Calculated properties

Task: estimate the r2SCAN+D3(BJ) result for a nanosheet of VSnS₄ in Pmn2₁, orthorhombic (2 monolayers).
Answer: average nearest-neighbor distance ⟨dNN⟩ 2.411 Å, separation of the outermost nuclei along the surface normal 8.686 Å and average spacing between neighboring layers 5.782 Å

Q: What does PBEsol give for the (110) surface of VRuCoGa in P4mm (4.2 Å film)?
A: The average nearest-neighbor distance ⟨dNN⟩ is 2.360 Å, the vertical distance between the film's topmost and bottommost nuclei is 2.600 Å and the shortest interatomic distance is 2.278 Å.

Task: estimate the r2SCAN result for a (101̄0)-oriented surface of Ca₂Pd₆Ge₃ in P6̄2m, hexagonal (6.3 Å slab).
Answer: average nearest-neighbor distance ⟨dNN⟩ 2.529 Å, vertical distance between the film's topmost and bottommost nuclei 4.823 Å and shortest interatomic distance 2.403 Å

Task: estimate the PBEsol result for the (100) surface of Mn2FeCo in I4/mmm (5.2 Å film) (remark: doubtful).
Answer: average nearest-neighbor distance ⟨dNN⟩ 2.415 Å, vertical distance between the film's topmost and bottommost nuclei 3.564 Å and shortest interatomic distance 2.393 Å

Q: What does r2SCAN give for a (100)-oriented surface of SrPtCuAs₂ in P4/nmm, tetragonal (4.3 Å slab)?
A: The average nearest-neighbor distance ⟨dNN⟩ is 2.536 Å, the vertical distance between the film's topmost and bottommost nuclei is 2.674 Å and the shortest interatomic distance is 2.383 Å.

Task: estimate the r2SCAN result for a (100)-oriented surface of Y₂Pt₂In₃ in C2/m, monoclinic (9.5 Å slab).
Answer: average nearest-neighbor distance ⟨dNN⟩ 2.757 Å, vertical distance between the film's topmost and bottommost nuclei 7.989 Å and shortest interatomic distance 2.724 Å

Task: estimate the r2SCAN result for the (10-10) surface of La2Cu3Al in P63/mmc (9.6 Å film).
Answer: average nearest-neighbor distance ⟨dNN⟩ 2.676 Å, vertical distance between the film's topmost and bottommost nuclei 8.242 Å and shortest interatomic distance 2.472 Å

Task: estimate the r2SCAN result for a (001)-oriented surface of Rh₅Pt₄ in I4/mmm, tetragonal (3.8 Å slab).
Answer: average nearest-neighbor distance ⟨dNN⟩ 2.615 Å, vertical distance between the film's topmost and bottommost nuclei 1.841 Å and shortest interatomic distance 2.578 Å

Task: estimate the r2SCAN result for the (10-11) surface of Mo3N2 in R-3c (6.2 Å film).
Answer: average nearest-neighbor distance ⟨dNN⟩ 2.035 Å, vertical distance between the film's topmost and bottommost nuclei 5.287 Å and shortest interatomic distance 1.996 Å

Task: estimate the r2SCAN result for the (10-10) surface of La3RhAl3Sn2 in P-62m (19.3 Å film).
Answer: average nearest-neighbor distance ⟨dNN⟩ 2.852 Å, vertical distance between the film's topmost and bottommost nuclei 17.96 Å and shortest interatomic distance 2.662 Å

Task: estimate the r2SCAN result for the (100) surface of CaAuCuGe2 in I-4m2 (6.3 Å film).
Answer: average nearest-neighbor distance ⟨dNN⟩ 2.595 Å, vertical distance between the film's topmost and bottommost nuclei 4.905 Å and shortest interatomic distance 2.428 Å

Q: What does r2SCAN give for a (112̄0)-oriented surface of Co₂PtTe₆ in P3̄1m, trigonal (10.0 Å slab)?
A: The average nearest-neighbor distance ⟨dNN⟩ is 2.506 Å, the vertical distance between the film's topmost and bottommost nuclei is 8.601 Å and the shortest interatomic distance is 2.433 Å.

Task: estimate the PBEsol result for a (110)-oriented surface of MgAg₂TeSe₄ in Imma, orthorhombic (11.1 Å slab).
Answer: average nearest-neighbor distance ⟨dNN⟩ 2.680 Å, vertical distance between the film's topmost and bottommost nuclei 8.856 Å and shortest interatomic distance 2.604 Å

Task: estimate the HSE06 result for the (010) surface of imiterite (Ag2HgS2) in P21/c (7.9 Å film).
Answer: average nearest-neighbor distance ⟨dNN⟩ 2.457 Å, vertical distance between the film's topmost and bottommost nuclei 6.274 Å and shortest interatomic distance 2.383 Å

Task: estimate the r2SCAN result for a (001)-oriented surface of Y₅AsSb₄ in I4/mmm, tetragonal (15.1 Å slab).
Answer: average nearest-neighbor distance ⟨dNN⟩ 2.995 Å, vertical distance between the film's topmost and bottommost nuclei 12.39 Å and shortest interatomic distance 2.932 Å

Q: What does r2SCAN give for the (100) surface of Pd4Au4Bi in I4/mmm (8.7 Å film)?
A: The average nearest-neighbor distance ⟨dNN⟩ is 2.788 Å, the vertical distance between the film's topmost and bottommost nuclei is 7.027 Å and the shortest interatomic distance is 2.764 Å.